orthorhombic Ca₃Mg₃Zn₈ in Immm, no. 71 was studied in r²SCAN, where its bare plasma frequency ωpl equals 4.53 eV, its rms Fermi velocity ⟨v_F²⟩^(1/2) equals 6.16 ×10⁵ m/s, its resistivity–mean free path product (ρλ) equals 15.7 ×10⁻¹⁶ Ω m², its plasma frequency along the direction where it is lowest equals 3.95 eV, its ωp,max equals 5.14 eV and its ρ0λ along the best axis equals 12.6 ×10⁻¹⁶ Ω m².
triclinic Sc₃TaMn₈ in P1, no. 1 was studied in r²SCAN, where its bare plasma frequency ωpl equals 1.88 eV, its rms Fermi velocity ⟨v_F²⟩^(1/2) equals 1.68 ×10⁵ m/s, its resistivity–mean free path product (ρλ) equals 26.1 ×10⁻¹⁶ Ω m², its plasma frequency along the direction where it is lowest equals 1.42 eV, its ωp,max equals 2.25 eV and its ρ0λ along the best axis equals 19.4 ×10⁻¹⁶ Ω m².
tetragonal Ca₂Pd₄GaSi₃ in P-4m2, no. 115 was studied in r²SCAN, where its bare plasma frequency ωpl equals 5.15 eV, its rms Fermi velocity ⟨v_F²⟩^(1/2) equals 6.16 ×10⁵ m/s, its resistivity–mean free path product (ρλ) equals 11.9 ×10⁻¹⁶ Ω m², its plasma frequency along the direction where it is lowest equals 4.26 eV, its ωp,max equals 5.54 eV and its ρ0λ along the best axis equals 9.88 ×10⁻¹⁶ Ω m².
Within r²SCAN, orthorhombic Ca₂Ag₅Ga₅ in Pmmm, no. 47 is found to have a bare plasma frequency ωpl of 5.49 eV, an rms Fermi velocity ⟨v_F²⟩^(1/2) of 8.29 ×10⁵ m/s, a resistivity–mean free path product (ρλ) of 14.6 ×10⁻¹⁶ Ω m², a plasma frequency along the direction where it is lowest of 4.81 eV, an ωp,max of 6.13 eV and a ρ0λ along the best axis of 12.1 ×10⁻¹⁶ Ω m².
Within r²SCAN+rVV10, CsTi3Bi5 in P6/mmm is found to have a bare plasma frequency ωpl of 3.97 eV, an rms Fermi velocity ⟨v_F²⟩^(1/2) of 6.22 ×10⁵ m/s, a resistivity–mean free path product (ρλ) of 21.5 ×10⁻¹⁶ Ω m², a plasma frequency along the direction where it is lowest of 0.82 eV, an ωp,max of 4.83 eV and a ρ0λ along the best axis of 14.6 ×10⁻¹⁶ Ω m².
Within r²SCAN, tetragonal LaRhPtIn₂ in P4/nmm, no. 129 is found to have a bare plasma frequency ωpl of 3.88 eV, an rms Fermi velocity ⟨v_F²⟩^(1/2) of 4.87 ×10⁵ m/s, a resistivity–mean free path product (ρλ) of 17.4 ×10⁻¹⁶ Ω m², a plasma frequency along the direction where it is lowest of 3.23 eV, an ωp,max of 4.17 eV and a ρ0λ along the best axis of 14.7 ×10⁻¹⁶ Ω m².
Within r²SCAN, tetragonal SrRuIrGa₂ in I-4m2, no. 119 is found to have a bare plasma frequency ωpl of 3.63 eV, an rms Fermi velocity ⟨v_F²⟩^(1/2) of 4.22 ×10⁵ m/s, a resistivity–mean free path product (ρλ) of 16.3 ×10⁻¹⁶ Ω m², a plasma frequency along the direction where it is lowest of 2.39 eV, an ωp,max of 4.11 eV and a ρ0λ along the best axis of 13.1 ×10⁻¹⁶ Ω m².
Within r²SCAN, ZrNiAuAl in P63mc is found to have a bare plasma frequency ωpl of 3.03 eV, an rms Fermi velocity ⟨v_F²⟩^(1/2) of 3.51 ×10⁵ m/s, a resistivity–mean free path product (ρλ) of 21.7 ×10⁻¹⁶ Ω m², a plasma frequency along the direction where it is lowest of 2.28 eV, an ωp,max of 3.34 eV and a ρ0λ along the best axis of 19.0 ×10⁻¹⁶ Ω m².
Within r²SCAN, La3In4Ga2 in C2/m is found to have a bare plasma frequency ωpl of 3.02 eV, an rms Fermi velocity ⟨v_F²⟩^(1/2) of 4.28 ×10⁵ m/s, a resistivity–mean free path product (ρλ) of 24.4 ×10⁻¹⁶ Ω m², a plasma frequency along the direction where it is lowest of 2.88 eV, an ωp,max of 3.20 eV and a ρ0λ along the best axis of 21.8 ×10⁻¹⁶ Ω m².
hexagonal Mg₆AgAl₂ in P-62m, no. 189 was studied in r²SCAN, where its bare plasma frequency ωpl equals 5.67 eV, its rms Fermi velocity ⟨v_F²⟩^(1/2) equals 8.19 ×10⁵ m/s, its resistivity–mean free path product (ρλ) equals 13.3 ×10⁻¹⁶ Ω m², its plasma frequency along the direction where it is lowest equals 5.18 eV, its ωp,max equals 6.55 eV and its ρ0λ along the best axis equals 11.0 ×10⁻¹⁶ Ω m².
Within r²SCAN+U, brownmillerite-type Ca₂MnGaO₅ in Ima2, no. 46 is found to have a bare plasma frequency ωpl of 1.51 eV, an rms Fermi velocity ⟨v_F²⟩^(1/2) of 4.18 ×10⁵ m/s, a resistivity–mean free path product (ρλ) of 98.0 ×10⁻¹⁶ Ω m², a plasma frequency along the direction where it is lowest of 1.36 eV, an ωp,max of 1.68 eV and a ρ0λ along the best axis of 89.4 ×10⁻¹⁶ Ω m².
tetragonal YSc₂GaC in P4/mmm, no. 123 was studied in r²SCAN, where its bare plasma frequency ωpl equals 0.69 eV, its rms Fermi velocity ⟨v_F²⟩^(1/2) equals 2.07 ×10⁵ m/s, its resistivity–mean free path product (ρλ) equals 234 ×10⁻¹⁶ Ω m², its plasma frequency along the direction where it is lowest equals 0.49 eV, its ωp,max equals 0.77 eV and its ρ0λ along the best axis equals 188 ×10⁻¹⁶ Ω m².
tetragonal Nb₆FePd in I4/mmm, no. 139 was studied in r²SCAN, where its bare plasma frequency ωpl equals 3.68 eV, its rms Fermi velocity ⟨v_F²⟩^(1/2) equals 2.88 ×10⁵ m/s, its resistivity–mean free path product (ρλ) equals 12.5 ×10⁻¹⁶ Ω m², its plasma frequency along the direction where it is lowest equals 3.11 eV, its ωp,max equals 3.93 eV and its ρ0λ along the best axis equals 11.3 ×10⁻¹⁶ Ω m².
Within r²SCAN, cubic ScCoBi in F-43m, no. 216 is found to have a bare plasma frequency ωpl of 2.47 eV, an rms Fermi velocity ⟨v_F²⟩^(1/2) of 2.40 ×10⁵ m/s and a resistivity–mean free path product (ρλ) of 21.0 ×10⁻¹⁶ Ω m².
Within r²SCAN, Zr5Al3 in I4/mcm is found to have a bare plasma frequency ωpl of 2.30 eV, an rms Fermi velocity ⟨v_F²⟩^(1/2) of 2.54 ×10⁵ m/s, a resistivity–mean free path product (ρλ) of 27.0 ×10⁻¹⁶ Ω m², a plasma frequency along the direction where it is lowest of 1.74 eV, an ωp,max of 3.12 eV and a ρ0λ along the best axis of 16.1 ×10⁻¹⁶ Ω m².
Within r²SCAN, trigonal Mg₃Pt₂Zn₄ in P-3m1, no. 164 is found to have a bare plasma frequency ωpl of 6.73 eV, an rms Fermi velocity ⟨v_F²⟩^(1/2) of 10.4 ×10⁵ m/s, a resistivity–mean free path product (ρλ) of 11.7 ×10⁻¹⁶ Ω m², a plasma frequency along the direction where it is lowest of 5.55 eV, an ωp,max of 7.24 eV and a ρ0λ along the best axis of 10.1 ×10⁻¹⁶ Ω m².